We ran HSE06 with spin-orbit coupling where it matters, at 300 K on Zn4Te3S in Pmm2 and found that its density-of-states mass of the holes in HSE06 is 0.45 mₑ.

When RhSbS in P2_13, No. 198 is calculated with HSE06 with spin-orbit coupling where it matters, at 300 K, the density-of-states mass of the holes in HSE06 is 1.28 mₑ.

When AgCu3In4Te8 in P1 is calculated with HSE06 with spin-orbit coupling where it matters, at 300 K, the density-of-states mass of the holes in HSE06 is 0.54 mₑ.

When RuGa2 in Fddd, No. 70 is calculated with HSE06 with spin-orbit coupling where it matters, at 300 K, the density-of-states mass of the holes in HSE06 is 0.20 mₑ.

When AgHg2GaSe4 in I-42m, No. 121 is calculated with HSE06 with spin-orbit coupling where it matters, at 300 K, the density-of-states mass of the holes in HSE06 is 0.82 mₑ.

We ran HSE06 with spin-orbit coupling where it matters, at 300 K on Te17Se12 in P1 and found that its density-of-states mass of the holes in HSE06 is 1.18 mₑ.

We ran HSE06 with spin-orbit coupling where it matters, at 300 K on Ca3Zn2P4 in C2/m, No. 12 and found that its density-of-states mass of the holes in HSE06 is 0.45 mₑ.

When zinc-blende BeS is calculated with HSE06 with spin-orbit coupling where it matters, at 300 K, the density-of-states mass of the holes in HSE06 is 1.38 mₑ.

We ran HSE06 with spin-orbit coupling where it matters, at 300 K on GaAl2P3 in Cc and found that its density-of-states mass of the holes in HSE06 is 1.26 mₑ.

We ran HSE06 with spin-orbit coupling where it matters, at 300 K on AlSiTe in R-3m and found that its density-of-states mass of the holes in HSE06 is 0.91 mₑ.

When CdBe2Se3 in Fdd2, No. 43 is calculated with HSE06 with spin-orbit coupling where it matters, at 300 K, the density-of-states mass of the holes in HSE06 is 0.66 mₑ.

We ran HSE06 with spin-orbit coupling where it matters, at 300 K on wurtzite-stannite Cu2MgSiSe4 and found that its density-of-states mass of the holes in HSE06 is 0.87 mₑ.

We ran HSE06 with spin-orbit coupling where it matters, at 300 K on MgGa2SiN4 in I-42m, No. 121 and found that its density-of-states mass of the holes in HSE06 is 1.77 mₑ.

When Cu2InAlSeS3 in P1, No. 1 is calculated with HSE06 with spin-orbit coupling where it matters, at 300 K, the density-of-states mass of the holes in HSE06 is 1.42 mₑ.

When Ag2CdSnTe2Se2 in C2, No. 5 is calculated with HSE06 with spin-orbit coupling where it matters, at 300 K, the density-of-states mass of the holes in HSE06 is 0.53 mₑ.

We ran HSE06 with spin-orbit coupling where it matters, at 300 K on rock-salt InN and found that its density-of-states mass of the holes in HSE06 is 9.05 mₑ.